## Sc4Sb3S(201) surface (#65)
r2SCAN+rVV10 results
surface energy per unit area: 0.7 J/m2

## pyrite-type RhO2
DFT-r2SCAN results
average volume per atom: 9 Å³ per atom

## BeCu2SiTe4 (#82)
HSE06+D3 results
average volume per atom: 24 Å³ per atom

## NbBaS3(21-30) surface (#194)
DFT-r2SCAN results
work function φ: 3.9 eV

## VO (#59), temperature: 300, mass of: O, mass: 32.0
Boltzmann equation in r2SCAN+U, with O's mass set to 32 results
remark: without scattering by spins
b-axis κL at 300 K (r2SCAN+U, phonon BTE, one element's mass altered): 66.81 W m⁻¹ K⁻¹
c-axis lattice thermal conductivity at 300 K from the Boltzmann transport equation in r2SCAN+U with the atomic mass of one element modified: 59.93 W m⁻¹ K⁻¹

## PtZnMgO4 (#91)
DFT-r2SCAN results
theoretical bandgap: 2.2 eV

## Y8P3S4 (#166), spin-orbit: if heavy
isotropic Eliashberg theory in r2SCAN results
isotropic Eliashberg Tc: 0.0 K

## Bi3B5O12 (#62)
r2SCAN, without spin-orbit coupling, over all directions results
CBM effective mass: 1.28 m_e